At the r²SCAN level, a Hf atom occupying a Ta lattice site (Hf_Ta) in TaNbN2 in P-6m2 (1 out of 9) shows a unit-cell parameter a of 2.970 Å, a length of lattice vector c of 5.589 Å, an average of the 6 shortest interatomic distances from the doping site of 2.242 Å and a relative change in mean atomic volume of 0.459 %.

According to r²SCAN, the (111) facet of bcc Nb (12.3 Å thick film) has a work function φ of 3.8 eV. Experimentally, it has a work function of 4.36 eV (bcc, single crystal, (111) face).

According to HSE06@PBE, a two-dimensional crystal of WMo2S3Se3 in Cm (N = 2 layers) (remark: doubtful) has an E_vac − E_VBM of 5.5 eV.

According to GGA-PBE, HfTiO4 in P-421m has a unit-cell parameter a of 4.763 Å, a length of lattice vector c of 6.214 Å, a crystal density of 6.841 g/cc, an average nearest-neighbour interatomic distance of 1.986 Å and a minimum nearest-neighbour distance of 1.947 Å. Experiment gives HfTiO4 (Pbcn) a density of 7.21 g/cm³.

At the HSE06@PBE level, the (100) facet of IrSbTe in Pca21 (6.4 Å thick film) shows an electron affinity of 4.4 eV.

At the PBE+D3 level, a neutral Mg-site vacancy (V_Mg) in InGaMgO4 in R3m (28-atom supercell, elemental reference states) (remark: doubtful: it includes the strain energy of another functional's geometry) shows a ΔEf of 9.3 eV.

At the PBE+D3(BJ) level, AgInI4 in P-3m1 shows a density of states N(E) averaged over approximately EF ± 0.4 eV of 0.771 states/eV per atom.

According to optB88-vdW, Ga4P3N in P-43m has a formation energy per atom of -0.3 eV per atom.